Simulation summary

HSE06+D3 predicts that AlGaS2Se [Cmc21] (+1.6% biaxial strain in the (010) plane) has a volume of 21 Å³/atom.

DFT (PBEsol) predicts that K4CdAs2 [R-3m] has an elastic constant C13 of 7.40 GPa, an elastic constant C33 of 38.44 GPa, an elastic constant C44 of 4.92 GPa, a Poisson's ratio (Hill average) of 0.288, a longitudinal speed of sound in a polycrystal of 3.147 km/s and a transverse speed of sound in a polycrystal of 1.716 km/s.

DFT (PBEsol) gives Ni$_{3}$In$_{2}$Te$_{2}$ [C2/m, monoclinic] (+0.5% (100) biaxial strain) a density of states within about 0.2 eV of the Fermi level of 0.483 states/eV per atom, an energy relative to the unstrained cell of 0.331 meV/atom and a mean in-plane stress, positive in tension of 0.584 GPa.

WC predicts that Ba$_{6}$SSe$_{3}$Te$_{2}$ [C2/m, monoclinic] has a hole mass (harmonic mean over directions) of 0.439 m_e.

DFT (PBEsol) gives Ca2CdO3 [P-3m1] a density of 4.981 g/cm³, a mean distance to the nearest neighbour of 2.363 Å, a lattice constant a of 3.380 Å, a lattice constant c of 8.104 Å and a mean distance from the Cd site to its 6 nearest neighbours of 2.377 Å.

r2SCAN meta-GGA predicts that Ta$_{3}$W [Immm, orthorhombic] ([100], [010] shear strain component = +1.8%) has a mean distance to the nearest neighbour of 2.772 Å, a shortest distance from W to its first shell of neighbours of 2.761 Å and a longest distance from W to its first shell of neighbours of 2.853 Å.

DFT-LDA predicts that Cs$_{2}$U$_{2}$O$_{7}$ [C2/m, monoclinic] (+2.25% (001) biaxial strain) has an energy relative to the unstrained cell of 11.80 meV/atom and a mean in-plane stress, positive in tension of 4.351 GPa.

HSE06 hybrid DFT predicts that GeSi2 [P-3m1] (+2.4% biaxial strain in the (0001) plane) has a calculated smallest direct gap of 0.755 eV, an energy relative to the unstrained cell of 15.84 meV/atom and a mean in-plane stress, positive in tension of 4.997 GPa.